Simulation summary

Within HSE06 hybrid DFT, a B–Al defect pair (B_{C}–Al_{C}) in diamond (C) (charge +1, spin 1/2, about Cs symmetry, nucleus: C with 3 C at 1.50 Å and 1 Al at 1.84 Å, with the most spin) (remark: probably depends on the cell's size) is found to have an isotropic ¹³C hyperfine coupling constant of 31.5 MHz, a b(¹³C) (where A∥ = a + 2b) of 29.5 MHz, a site spin magnetisation (Voronoi-cell integration) of 0.236 electrons, a net s-electron spin within the atom's projector augmented-wave sphere of 0.009 electrons and a p contribution to the site's PAW-sphere spin magnetisation of 0.158 electrons.